DFT results

crystal & system & theory & remark & E$_{seg}$ at the most stable segregation site, relative to a substitutional site in bulk Al$_{3}$Sc (negative if bound) [eV] \\
\hline
Ti substituting for Al at the coincidence interface of Al3Sc(111) with N-terminated wurtzite AlN(000-1) & one solute atom per 1.16 nm², matched at 4:13 surface cells, rotated by 13.9°, AlN strained by 3.2% and 3.2% & PBEsol & not checked against measurements; an idealized interface, with no sites tried inside the AlN & -1.15 \\